DFT results

[HSE] oxygen vacancy near the a-Al2O3/a-In3GaZn2O8 interface, distance to interface 1 = 2.6 Å, in a-In3GaZn2O8, nearest neighbors 3 × In, 1 × Zn (remark: one site in one model; shallow levels aren't counted; the defect moves or rebonds away from this site; a lower structure may be missing): q(EF = E_VBM), a-In3GaZn2O8 = 2 e, charge state of lowest formation energy at the conduction band minimum of amorphous In3GaZn2O8 = 0.00 e
[HSE] interstitial O near the interface of amorphous HfO2 on amorphous In3GaZn2O8, 0.4 Å into the amorphous In3GaZn2O8 from interface 1, bonded to 1 Hf + 1 O + 2 Zn at charge 0, bonded to 2 In + 2 Zn at charge -2 (remark: one site in one model; shallow levels aren't counted): q(EF = E_VBM), a-In3GaZn2O8 = 0.00 e, charge state of lowest formation energy at the conduction band minimum of amorphous In3GaZn2O8 = -2 e